We ran PBEsol on Pt1 Si3 Sr1 (I4mm, no. 107) (at 5 GPa) and found that its calculated electronic band gap is 0.00 eV.
When Ru2 W1 Zn1 (P4/mmm, no. 123) is calculated with PBEsol (remark: without LO-TO splitting), the highest optical phonon frequency at Γ is 221 cm⁻¹.
When Ca1 Ir2 Ti2 (I4/mmm, no. 139) is calculated with LDA (VWN), the electronic DOS in a window of about ±0.2 eV centered on the Fermi energy is 0.828 states/eV per atom.
When Cd1 Mg3 O4 (P-4m2, no. 115) is calculated with evGW0@PBEsol, the calculated electronic band gap is 3.62 eV.